{"formula": "ε-Ni3N(0001)/rhombohedral SrNiF6(11-20)", "xc": "r2SCAN+rVV10 with HSE06 band edges", "remark": "this method failed a lab check: a barrier's change between two metals on one substrate", "n-type SBH [eV]": 0.49, "p-type SBH [eV]": 3.34}
{"formula": "Sn(100) on HfO2(100) (polar orthorhombic hafnia structure)", "xc": "r2SCAN+rVV10 with HSE06 band edges", "n-type SBH [eV]": 1.77}
{"formula": "tetragonal Mo2N(001)/NaCl-type LiI(100) stack", "xc": "r2SCAN+rVV10", "shortest interfacial contact distance [Å]": 2.14, "interface dipole (ID) [eV]": 0.54}
{"formula": "TiAl(101) on a ZnO(11−20) substrate", "xc": "r2SCAN+rVV10", "remark": "this method failed its lab check", "ideal work of separation [J/m^2]": 2.28, "min(W_sep, 2γ_metal) [J/m^2]": 2.28, "θc [deg]": 84}
{"formula": "orthorhombic V2MoO8(010)/monoclinic HfSe3(001) heterostructure", "xc": "r2SCAN+rVV10 with HSE06 band edges", "hole barrier from V2MoO8 into HfSe3 [eV]": -1.99, "electron barrier from HfSe3 into V2MoO8 [eV]": -0.87}
{"formula": "rhombohedral Bi2Se3(0001)/trigonal HfSe2(0001) heterostructure", "xc": "r2SCAN+rVV10 with HSE06 band edges", "hole barrier from Bi2Se3 into HfSe2 [eV]": -0.06}
{"formula": "CoSi2(001)/Si(001) interface with 1/2 ML of Co and N substituted for Si", "case": "1.69·10¹⁴ at./cm²", "xc": "DFT-r2SCAN", "remark": "another sort of site lies lower; the contact is strongly strained; a lone dopant may differ; an idealized interface; this method failed its lab check", "E(impurity at interface) − E(impurity in bulk Si) [eV]": -0.95, "dopant energy at the interface relative to that in bulk CoSi2 [eV]": -2.99, "relative solute energy in bulk CoSi2 (solute in bulk Si taken as zero) [eV]": 2.04}
{"formula": "hexagonal WS2(0001)/rhombohedral Al2O3(0001) stack", "xc": "r2SCAN+rVV10", "ideal work of separation [J/m^2]": 0.46, "shortest interfacial contact distance [Å]": 2.84, "interface dipole (ID) [eV]": -0.60}
{"formula": "trigonal BaMg2Sb2(10-11)/orthorhombic AlTaO4(010) stack", "xc": "r2SCAN+rVV10", "ideal work of separation [J/m^2]": 0.99, "shortest interfacial contact distance [Å]": 1.96, "interface dipole (ID) [eV]": -0.22}
{"formula": "NiAl(001)/GaAs(001) heterojunction with Be replacing Ga at the interface", "case": "1.56·10¹⁴ at./cm²", "xc": "DFT-r2SCAN", "remark": "a lone dopant may differ; an idealized interface; this method failed its lab check on Si and Ge", "site energy when replacing gallium in the interior of GaAs, with the main interface site taken as zero [eV]": 0.45, "substitutional impurity energy on the gallium site in the sixth atomic plane of GaAs, referenced to the principal interface site [eV]": 0.30, "relative energy E_rel at the gallium site in the 4th atomic plane of GaAs (main interface site as reference) [eV]": 0.15, "E(Ga site, 2nd GaAs atomic layer) − E(main interface site) [eV]": 0.00}
{"formula": "tetragonal CuAl2(110)/tetragonal CdGeAs2(110) stack", "xc": "r2SCAN+rVV10", "remark": "this method failed a lab check: work of separation", "ideal work of separation [J/m^2]": 1.15}
{"formula": "Mo3S4 on InAs(001)", "xc": "r2SCAN with HSE06 band edges", "remark": "this method failed its lab check", "n-type SBH [eV]": -0.54, "p-type SBH [eV]": 0.79}